Calculated properties

When RbThAgPo3 (Cmcm) (elements: metals) is calculated with r2SCAN+rVV10, the minimum site-exchange energy of two unlike atoms is 2.19 eV.